Calculations on Ca2Sc2AlSe6 (space group C2/m) with r2SCAN+D3(BJ)-ATM yield an atomic volume of 23.7 Å³ per atom. Calculations on $\mathrm{Ge_{Sn}}$ in Pt9 Sc1 Sn2 (space group P4/mmm) (1 out of 4) with r2SCAN+SOC yield a density of states N(E) averaged over approximately E$_{F}$ ± 0.4 eV of 0.425 states/eV per atom. With hybrid DFT (HSE06), we obtain for the (110) facet of C3 Nb2 Y2 (space group C2/m) (9.7-Å-thick slab) (remark: doubtful: it includes the strain energy of another functional's geometry) an E$_{surf}$ of 2.08 J m-2. With DFT-PBEsol, we obtain for the (010) facet of Al1 Zn1 Zr2 (space group Amm2) (6.7-Å-thick slab) a work function φ of 3.52 eV. With GW (G0W0@r2SCAN), we obtain for Br1 Cl1 H1 Na1 (space group Cm) a calculated smallest direct gap of 7.518 eV. With DFT-PBEsol, we obtain for $\mathrm{Sb_{As}}$ in As2 Sc1 Y2 (space group P4/mbm) (1 out of 12) a substitutional energy of 0.87 eV. With SCAN, we obtain for $\mathrm{P_{Cu}}^{0}$ in Cu1 K2 P1 (space group Cmcm) (32-atom supercell, referenced to the pure elements) (remark: doubtful: it includes the strain energy of another functional's geometry) an E$_{form}$ of 0.57 eV. Calculations on the (010) facet of Ga1 In2 P2 Sb1 (space group Imm2) (6.3-Å-thick slab) with hybrid DFT (HSE06) yield an E$_{surf}$ of 0.71 J m-2.